{"formula": "SrLaO2(O2)", "sg": "Cm", "case": "(1 1 -1) slab", "xc": "r2SCAN meta-GGA", "surface formation energy [J m-2]": 0.59}